First-principles data

- LuK3Si2O7 (space group P6_3/mmc): r²SCAN electrons per atom (filled shells, K 3p) 6.0, band centre from the valence band top (filled shells, K 3p) -11.94 eV, electrons per atom (filled shells, Lu 5d) 1.3, band centre from the valence band top (filled shells, Lu 5d) -2.79 eV, electrons per atom (filled shells, Lu 4f) 14, band centre from the valence band top (filled shells, Lu 4f) -1.40 eV
- In5CrZr (space group P4/mmm): r²SCAN formation energy -0.13 eV/atom
- FeGe2O4 (space group Imma): HSE06 sizes of the largest moments within atomic spheres (Fe) 3.37 μB
- C19H16O3 (space group P-1): r²SCAN r2SCAN gap without the coupling 1.71 eV
- Pb2CdHgBa2 (space group P3m1): r²SCAN formation energy -0.63 eV/atom
- La2InSb4 (space group P-4m2): r²SCAN+rVV10 states at the Fermi level per eV per atom of its element (La 5d) 0.36, states at the Fermi level per eV per atom of its element (La 4f) 0.059, states at the Fermi level per eV per atom of its element (In 5s) 0.12, states at the Fermi level per eV per atom of its element (In 5p) 0.070, states at the Fermi level per eV per atom of its element (Sb 5s) 0.019, states at the Fermi level per eV per atom of its element (Sb 5p) 0.15
- InKCs2As2 (space group Ibam): r²SCAN+rVV10 nearest neighbours (In–As) 2.74 Å, nearest neighbours (K–As) 3.28 Å, nearest neighbours (Cs–As) 3.62 Å
- Ga2AgMg (space group C2/c): r²SCAN width of hyperbolic range 0.00 eV, mean interband ε2 from 800 to 2500 nm 68